DFT results

PBE+D3(BJ) gives Ga4TeSe3 [P3m1] (uniaxial strain ∥ [1-100]: +1.5%) a V/N of 26.1 Å³ per atom.
GW (G0W0@PBE) gives zinc-blende ZnO a calculated band gap Eg of 2.07 eV. As measured, ZnO (F-43m) has a band gap of 3.27 eV (zinc blende).
PBE+D3 predicts that Al2SeS [R3m] has an effective mass of electrons of 0.47 mₑ.
PBE+D3(BJ) predicts that Bi2Sb2S3Te3 [Cm] (-1.5% uniaxial strain along [010]) (remark: doubtful: the gap is so narrow that the bands may be crossed or inverted) has a calculated direct band gap of 0.098 eV.
GGA-PBEsol predicts that thorium iridium silicide (ThIr2Si2) [P4/nmm] (-1.5% (001) biaxial strain) (remark: without LO-TO splitting) has an ω_max(Γ) of 439 1/cm.
SevenNet-0 (machine-learned potential) gives tin silicide (SnSi3) [R3m] (using the GeSi3 cell parameters) a frequency of the lowest Γ-point optical mode (negative values denote imaginary frequencies) of 104.0 1/cm.
PET-OMat-S (machine-learned potential) predicts that indium yttrium aluminum nitride (InYAl2N4) [Pm] has a ΔEf of -1.01 eV atom⁻¹.
RPBE predicts that BiNbN2Cl2 [Cmmm] has a V/N of 19.7 Å³ per atom.